DFT results

At the r²SCAN level, monoclinic La$_2$CdAs$_2$P$_2$ (P2$_1$, #4) (elements: metals) shows an E$_{form}$ of the lowest-energy stoichiometric antisite pair of 2.32 eV. At the r²SCAN+U level, monoclinic Ca$_4$Fe$_{14}$O$_{25}$ (calcium iron oxide) (C2, #5) shows an E$_{form}$ of the lowest-energy stoichiometric antisite pair of 0.99 eV. According to r²SCAN+rVV10, orthorhombic Al$_3$SbP$_2$ (Cmc2$_1$, #36) has an E$_{form}$ of the lowest-energy stoichiometric antisite pair of 3.47 eV. According to r²SCAN, cubic MoCoGe (molybdenum cobalt germanide) (F$\bar{4}$3m, #216) (elements: metals) has an E$_{form}$ of the lowest-energy stoichiometric antisite pair of 0.17 eV. At the PBEsol level, NiAs-type NiSb (elements: metals) (remark: another defect is cheaper) shows an E$_{form}$ of the lowest-energy stoichiometric antisite pair of 4.49 eV. According to r²SCAN, MnIrP (Pnma) (elements: metals) has an E$_{form}$ of the lowest-energy stoichiometric antisite pair of 1.18 eV. According to r²SCAN+rVV10, orthorhombic CsPd$_2$Sb (cesium palladium antimonide) (Pmmn, #59) has an E$_{form}$ of the lowest-energy stoichiometric antisite pair of 1.93 eV. According to r²SCAN, cubic Sc-Co-Pb compound Sc$_{12}$Co$_6$Pb (Im$\bar{3}$, #204) (elements: metals) (remark: another defect is cheaper) has an E$_{form}$ of the lowest-energy stoichiometric antisite pair of 2.63 eV.